Computed values

At the r2SCAN level, Ta15Ru in No. 221 (at 2.5 GPa) shows a theoretical bandgap energy of 0.00 eV. At the PBEsol+DMFT level, CrCoPt2 in P4/mmm (+3% biaxial strain in the (001) plane) shows a largest long-lived d-shell local moment in the paramagnetic state of 3.204 μB and a largest unscreened (instantaneous) d-shell local moment of 3.535 μB.